{"compound": "α-quartz SiO2(0001) with 9.7 geminal silanols per nm²", "system": "ordered monolayer of the silanetriol C4H12O3Si (O-H* + R-Si(OH)3 → O-Si(OH)2R* + H2O, R = butyl), 3.25 molecules per nm², 2 per cell", "method": "rev-vdW-DF2", "remark": "the silanes aren't cross-linked; includes a rearrangement of the surface", "number of gauche defects in the chains [per cell]": 0, "number of adsorbate–surface bonds averaged over the molecules [per molecule]": 1, "mean bond length between adsorbate Si and surface O [Å]": 1.67}
{"compound": "bond-breaking step HCOOH* → HCOO* + hydrogen adatom on rhodium (111) with a preadsorbed CH3C density of 4.0 nm⁻²", "system": "1.01 nm² cell", "method": "rev-vdW-DF2", "remark": "this method missed its lab check on clean surfaces' barriers", "forward barrier E_a,fwd, referenced to the adsorbed reactant [eV]": 0.24, "reverse activation barrier from the separately adsorbed products [eV]": 0.89, "change in apparent activation energy relative to the clean surface, both measured from the gas phase [eV]": -0.16}
{"compound": "InGaZnO4", "space_group": "P2/m", "system": "Al on Ga's site next to interstitial F, with its cations ordered, in its lowest form at each charge", "method": "hybrid DFT (HSE06)", "remark": "not checked against measurements", "relaxation volume in charge state 0 [Å3]": 6.9}
{"compound": "wurtzite GaN", "space_group": "P63mc", "system": "Fe on Ga's site next to interstitial H, charge +1, C3v symmetry, local vibrational mode: the 3rd highest of 3, mostly of atoms other than the defect's H, in a phonon gap", "method": "DFT (r2SCAN)", "remark": "its lab check passed, but had no case like this", "harmonic frequency shift on replacing the defect's hydrogen with deuterium [cm⁻¹]": -8.0, "harmonic H/D frequency ratio with the defect's H replaced by D": 1.017, "harmonic wavenumber shift Δν for ¹⁵N-for-¹⁴N substitution at one nitrogen atom 1.02 Å from the defect's hydrogen [cm⁻¹]": -8.8}
{"compound": "the gas-phase dissociative ionization e⁻ + 4-MeOC6H4NH2 → C7H7O⁺ (SMILES COc1cc[c]cc1) + NH2 + 2 e⁻", "system": "parent molecule: 4-methoxyaniline", "method": "PBE0-D3(BJ)//ωB97X-D3(BJ)", "remark": "a ground state's spin is unsure", "minimum energy thermochemically required for the reaction at 0 K [eV]": 12.40}
{"compound": "adsorbed Cu monomer on Si(100)-(2×1) with one Cl at each end of every surface dimer", "method": "r2SCAN+rVV10", "remark": "this method missed its lab check on metal adatoms; may depend on the cell and k-mesh; one such structure, met by chance", "E_ad from the free atom, after surface incorporation or rearrangement [eV]": -2.335}
{"compound": "anatase TiO2 (100) (bulk I41/amd, free-standing slab, 8 cation layers)", "system": "2×1 cell, with 10 H2O taken up on each face per 72 Å² cell", "method": "one-shot HSE06 on r2SCAN+rVV10 orbitals and geometries", "remark": "not checked against measurements; these methods wrongly put other TiO2 phases below rutile", "0 K formation energy E_f relative to bulk rutile (P42/mnm) and H2O(g) [meV per cation]": -293.5, "parent-crystal energy referenced to the bulk P42/mnm rutile phase [meV per cation]": -90.5}
{"compound": "amorphous ternary oxide containing indium and gallium in a mole ratio of 1 to 5", "system": "Ga atom (neighbours O at 1.83, 1.84, 1.88 and 1.94 Å; nearest metal Ga at 2.80 Å; 2.63 Å from the defect) at interstitial H (charge 0; as H on metal; nearest metals Ga at 2.1 Å, Ga at 2.1 Å, Ga at 2.6 Å, Ga at 3.0 Å and Ga at 3.1 Å)", "method": "HSE06 on r2SCAN geometries", "remark": "a learned potential made the glass; this form is never the stable one in HSE06", "s-orbital spin population in the atom's PAW sphere [electrons]": -0.002, "on-site p spin magnetisation within the PAW radius [electrons]": -0.003, "on-site d spin population (PAW sphere) [electrons]": 0.000}